Crystal; Space group; System; Theory; Work function φ [eV]
AlCu₅Pt₄; #2; (001) slab, 11.5 Å film; DFT (r2SCAN); 5.01
MgNbCo2; P4/mmm; (110) surface, 6.4 Å film; DFT (PBEsol); 4.44
RhRu₄Ti₅; #123; (101) slab, 12.0 Å film; optB88-vdW; 3.79
BNb₂Ru₆; #225; (111) slab, 13.6 Å film; BEEF-vdW; 5.16
HfMoNiTi; #216; (110) slab, 6.6 Å film; mBEEF; 4.32
La₄N₂O; #166; (112̄0) slab, 9.1 Å film; DFT (r2SCAN); 2.58
SrZn2GeSi; I4mm; (100) surface, 6.5 Å film; DFT (PBEsol); 3.86
PdTe₈TiZr₂; -; neutral Te vacancy defect (VTe) (site 6 of 8) in a sheet, 36-atom cell; DFT (PBEsol); 4.62
As₂IrLa; -; (112̄0)-oriented film, about 10 Å thick (on the ordered crystal's own axes), with Y for the outermost La; DFT (r2SCAN); 4.14
Y6PSe3S2; C2/m; (010) surface, 17.7 Å film; HISS; 2.41
Ru₂SiW; #123; (110) slab, 8.1 Å film; hybrid DFT (HSE06); 4.75
Ba5ZnIn2; Pbam; (010) surface, 7.1 Å film; DFT (PBEsol); 2.21
ScTi₂Zn₆; #191; (101̄0) slab, 12.7 Å film; DFT (PBEsol); 4.62
D019 trititanium aluminide; -; (101̄0) slab, 4.9 Å film; DFT (r2SCAN); 3.65
CoAl; P213; (001) surface, 6.8 Å film; DFT (PBEsol); 4.53
Hf₄Rh₃Ru; #139; (100) slab, 9.0 Å film; DFT-LDA; 3.97